Compound, Symmetry, Functional, Remark, Result
MgCdGe2P3As, P1, DFT-PBEsol, -, onset of strong absorption (10 per μm) 1.802 eV; reflectance at 589 nm 44.22 %; refractive index at 589 nm 4.461; extinction coefficient at 589 nm 1.473; refractive index at 193 nm 1.395; extinction coefficient at 193 nm 2.449
trigonal Se, "P3121, no. 152", DFT (LDA), doubtful: the result may owe much to the strain of another method's geometry, onset of strong absorption (10 per μm) 1.635 eV
CaHF, "P4/nmm, no. 129", SCAN+rVV10, -, onset of strong absorption (10 per μm) 4.630 eV; reflectance at 589 nm 7.089 %; refractive index at 589 nm 1.726; extinction coefficient at 589 nm 0.000; refractive index at 193 nm 1.872; extinction coefficient at 193 nm 0.750
Ca2BiSbO6, "R-3, no. 148", MS2, -, onset of strong absorption (10 per μm) 3.257 eV; reflectance at 589 nm 15.99 %; refractive index at 589 nm 2.333; extinction coefficient at 589 nm 0.000; refractive index at 193 nm 1.853; extinction coefficient at 193 nm 1.075